Ru(0001) surface with a monolayer of hydrogen adsorbed at fcc hollow sites, surface Ru atom (bonded to 2 H and 9 Ru, and to N of the adsorbate; 0.1 Å above the adsorbate-free surface's top heavy atom; one of 2 alike) beside intact adsorbed Al(NMe2)3, surface coverage 0.99 nm⁻² by PBEsol ΔSCF on r2SCAN+rVV10 geometries (remark: its lab check passed, but had no case like this; a bond of the surface opens) -> core-level Ru 3d5/2 binding energy (from the Fermi level, calibrated to one measured line) 279.89 eV, core-level Ru 3d5/2 binding-energy shift (relative to the substrate's own line) -0.10 eV